Computed values

Within PBE, In₂Ga₂As₃Sb (R3m, No. 160) is found to have a lattice constant a of 4.308 Å and a lattice constant c of 42.25 Å.